Computed values

When Zr2CrAl3 [R-3m] is calculated with r²SCAN, the density is 4.94 g/cm³, the energy above competing phases is 10 meV/atom, the cohesive energy is 4.75 eV/atom and the states at Fermi level is 0.60 per eV per atom.
When GaOs4Sc5 [Cmmm] is calculated with r²SCAN, the calculated band gap is 0.00 eV.